Calculated properties

With rev-vdW-DF2, we obtain for NbMoS4 [P-6m2] (at 0.5 GPa) a density of states at the Fermi level of 0.438 states/eV per atom.
Calculations on RuRh [P2/m] (+2.25% equibiaxial strain in (010)) with DFT-LDA yield a density of states at the Fermi level of 1.177 states/eV per atom.
With r2SCAN meta-GGA, we obtain for nickel disilicide (NiSi2) [I4/mmm] a density of states at the Fermi level of 0.466 states/eV per atom, a mean Fermi velocity of 7.153 10⁵ m/s, a shear modulus (Hill average) of 35.37 GPa, a Young's modulus (Hill average) of 98.17 GPa, an energy relative to the fluorite structure of 458.0 meV/atom and a Poisson's ratio (Hill average) of 0.388.
Calculations on Pd4C [Pm-3m] with DFT-LDA yield a density of states at the Fermi level of 0.871 states/eV per atom.
Calculations on Zn2AsI [P-6m2] (at a pressure of 2 GPa) with DFT-LDA yield a density of states at the Fermi level of 0.211 states/eV per atom and a mean Fermi velocity of 6.164 10⁵ m/s.
Experiment gives unstrained Mn4N (Pm-3m) an ordered moment of 0.9 μB (for Mn, face-centre Mn site, antiparallel to corner Mn). With GGA-PBE, we obtain for tetramanganese nitride (Mn4N) [Pm-3m] ((111)-plane biaxial strain: +2.4%, cell clamped out of plane) (remark: doubtful) a density of states at the Fermi level of 1.141 states/eV per atom, a spin polarisation near the Fermi level of 59.46 % and a largest spin moment on one atom of 3.313 μB.
With GGA-PBEsol, we obtain for Cs2HgBiF6 [Fm-3m] (at a pressure of 4 GPa) a density of states at the Fermi level of 0.324 states/eV per atom.
With GGA-PBEsol, we obtain for MnCoNi6 [P4/mmm] (+1.6% biaxial strain in the (001) plane, other dimensions held) a density of states at the Fermi level of 1.098 states/eV per atom, a spin polarisation near the Fermi level of -67.03 %, a largest spin moment on one atom of 3.249 μB, an energy relative to the unstrained cell of 6.836 meV/atom and a mean in-plane stress, positive in tension of 7.005 GPa.